DFT results

BiNaZn (P6₃mc) by PET-OMat-S (machine-learned potential) => formation energy -0.2 eV atom⁻¹
ZrCoNiSi2 (I-4m2) by WC => net spin moment 0.1 μB/atom
WTiO4 (Imm2) by r2SCAN => formation energy -2.5 eV atom⁻¹
Al₃Pd₂Y (P6/mmm) by PBEsol (remark: without LO-TO splitting) => top zone-centre optical mode 462 cm^-1
Ge₂MoSi₂W (Cm) by SevenNet-0 (machine-learned potential) => shear modulus (VRH average) 49.26 GPa, E_VRH 135.6 GPa, Poisson's ratio from the Hill-averaged bulk and shear moduli 0.376, longitudinal wave velocity of the polycrystalline aggregate 5.207 km s⁻¹, S-wave velocity of the polycrystalline material 2.320 km s⁻¹, Debye temperature ΘD from the average sound velocity 319.2 K
Hg₂Mg₂S₅Zn (R3m), -2.25% biaxial (11-20) strain at constant perpendicular cell length by PBEsol (remark: without LO-TO splitting) => top zone-centre optical mode 406 cm^-1
CdGa₂O₆Sn (P-3m1) by r2SCAN (remark: doubtful: it includes the strain energy of another functional's geometry) => formation energy -1.7 eV atom⁻¹
MoRh (P4/mmm) by r2SCAN => longitudinal wave velocity of the polycrystalline aggregate 6.608 km s⁻¹, S-wave velocity of the polycrystalline material 3.682 km s⁻¹, Debye temperature ΘD from the average sound velocity 500.1 K
InPd₂Zr (Fm-3m) by PBEsol+DMFT => largest persistent d-electron local moment in the paramagnet 0.025 μB, largest instantaneous d-electron local moment 0.756 μB, effective mass enhancement 1.014
LiLuSTe (R-3m) by PET-OMat-S (machine-learned potential) (remark: without LO-TO splitting) => top zone-centre optical mode 307 cm^-1
Cd₂Se₃TeZn₂ (Pm), shear strain of +6.75% between the [001] and [010] directions by HSE06 => mean nearest-neighbor separation 2.535 Å, shortest Zn nearest-neighbour distance 2.466 Å, maximum first-shell Zn–neighbour separation r_max 2.691 Å
Tl2AlH5 (P4/mmm) by WC => calculated lowest direct band-gap energy E_dir 0.895 eV
CaCu2GeSi (I4mm) by LDA => electronic DOS in a window of about ±0.2 eV centered on the Fermi energy 0.294 states/eV per atom
BaMgO₆SrW (F-43m), under 7.5 GPa by HSE06 => calculated lowest direct band-gap energy E_dir 4.493 eV
GeIn₂Ni₃ (P6/mmm) by r2SCAN => ρ 8.251 g/cm3, mean nearest-neighbor separation 2.548 Å, a-axis length 4.984 Å, cell parameter along the c axis 4.475 Å, ⟨d⟩ from the Ge site to its 6 NNs 2.492 Å
S₄SnTi (P3m1), -2% (0001) biaxial strain by r2SCAN+rVV10 => V/N 21 Å³/atom